DFT results

At the DFT (PBEsol) level, Au2NaCs3Sb2 [Pm, monoclinic] shows an electron effective mass m* of 0.50 m_0.
At the DFT-LDA level, CsSiS3 [P-1, triclinic] shows an electron effective mass m* of 0.87 m_0.
At the r2SCAN meta-GGA level, Zn2SnSiSb4 [I-4] (remark: doubtful) shows an electron effective mass m* of 0.04 m_0.
According to HSE06 hybrid DFT, trirutile magnesium tantalate ((001) plane strained biaxially by -1.5%) has an electron effective mass m* of 1.36 m_0.
According to r²SCAN+D3(BJ), Bi4STe5 [Cm, monoclinic] ([010]–[001] shear strain: +0.75%) has an electron effective mass m* of 0.17 m_0.
At the HSE06+D3(BJ) level, C12H12CrO6 [R3, rhombohedral] (at 1 GPa) (remark: doubtful: the result may have an error that comes from the set-up or the analysis) shows an electron effective mass m* of 4.31 m_0.
According to HISS+SOC, AlSiGe2C3N [Pm, monoclinic] has an electron effective mass m* of 0.37 m_0.
According to r²SCAN+rVV10, MgO [Fm-3m] has an electron effective mass m* of 0.36 m_0.
According to r2SCAN meta-GGA, GaAlNa2Te4 [Pc, monoclinic] has an electron effective mass m* of 0.33 m_0.
According to DFT-LDA, C6H6INO [P21, monoclinic] (remark: doubtful) has an electron effective mass m* of 6.66 m_0.
According to r2SCAN meta-GGA, SnRb2Br2I2 [I4/mmm, tetragonal] has an electron effective mass m* of 0.20 m_0.
At the SCAN+rVV10 level, MgCa2Se3 [Immm, orthorhombic] (remark: doubtful) shows an electron effective mass m* of 0.41 m_0.
At the AM05 level, RbCs3OCl2 [Immm, orthorhombic] shows an electron effective mass m* of 0.41 m_0.
According to DFT (PBEsol), YMg2SbO6 [R3, rhombohedral] ([0001]–[1-100] shear strain: +2.4%) has an electron effective mass m* of 0.43 m_0.
At the HSE12s level, Cl [Pbca] (at 2 GPa) shows an electron effective mass m* of 2.34 m_0.
At the GLLB-SC level, TlLi2BiCl6 [R-3] (at 1 GPa) shows an electron effective mass m* of 0.90 m_0.
According to r²SCAN-L, LuHI2 [P63/mmc, hexagonal] (using the LaHI2 cell parameters) has an electron effective mass m* of 0.74 m_0.
According to PBEsol+D3, β-tridymite silica ([11-20]–[0001] shear strain: +0.75%) has an electron effective mass m* of 2.32 m_0. Experimentally, SiO2 (amorphous) has an electron mass of 0.5 m_e (film, tunnelling effective mass, thermally grown thin oxide, Fowler-Nordheim tunnelling).
At the r2SCAN meta-GGA level, Ge2CdS2Te [P-3m1, trigonal] shows an electron effective mass m* of 0.17 m_0.
At the HSE06+D3 level, Br3F [Cmc21, orthorhombic] (at 6 GPa) shows an electron effective mass m* of 0.43 m_0.
At the MS0 level, In2MgSiN4 [I-42m, tetragonal] shows an electron effective mass m* of 0.20 m_0.
At the PBEsol+D3(BJ) level, barium orthosilicate (Ba2SiO4) [P21/m, monoclinic] shows an electron effective mass m* of 0.45 m_0.
At the r²SCAN+D3(BJ) level, GaYO3 [P4mm, tetragonal] shows an electron effective mass m* of 0.36 m_0.
According to HSE06 hybrid DFT, KSbF4 [C2, monoclinic] has an electron effective mass m* of 1.44 m_0.
At the r2SCAN meta-GGA level, W2NiLa2Sr2O12 [R-3m, rhombohedral] shows an electron effective mass m* of 1.99 m_0.
According to PBEsol+D3(BJ), GaHg2CsTe4 [I222, orthorhombic] (remark: doubtful: it relaxed to a cell whose proportions differ from the given one's by over 8%) has an electron effective mass m* of 0.14 m_0.
At the r2SCAN meta-GGA level, HgPb5Se6 [C2/m, monoclinic] shows an electron effective mass m* of 0.18 m_0.
At the r2SCAN meta-GGA level, CsLi2AsO4 [I-42m] shows an electron effective mass m* of 0.50 m_0.
At the HSE06+D3 level, trimethylamine borane (C3H12BN) [R3m, rhombohedral] (at 3 GPa) shows an electron effective mass m* of 1.41 m_0.
At the r²SCAN+D3(BJ) level, C34H20F4O2 [P-1, triclinic] (at 1.5 GPa) (remark: doubtful) shows an electron effective mass m* of 2.19 m_0.
At the r2SCAN meta-GGA level, Sb6TeO12 [R-3, rhombohedral] shows an electron effective mass m* of 2.00 m_0.
At the mBEEF level, IrPTe [P21/c, monoclinic] shows an electron effective mass m* of 0.69 m_0.